First-principles data

* Au(001)/M′-fergusonite-structured YTaO₄(010) stack: r2SCAN+rVV10 (remark: this method failed a lab check: a work of adhesion's change between two substrates) interfacial cleavage energy 0.57 J/m2, work of adhesion (capped at twice the metal surface energy) 0.57 J/m2, wetting angle 126 deg
* F-43m NbFeSb(110) on Pnma Ca2Si(011): r2SCAN+rVV10 work of separation (WoS) 1.98 J/m2, minimum atom–atom distance between film and substrate 2.52 Å, potential step due to the interface dipole 1.75 eV
* film of I4₁/a ZrGeO₄(001) on Pca2₁ ZrO₂(100): r2SCAN+rVV10 work of separation (WoS) 3.26 J/m2, minimum atom–atom distance between film and substrate 2.12 Å, potential step due to the interface dipole -0.10 eV
* film of P6̄m2 NbN(101̄0) on R3̄m KNdS₂(101̄4): r2SCAN+rVV10 (remark: this method failed a lab check: work of separation) work of separation (WoS) 0.78 J/m2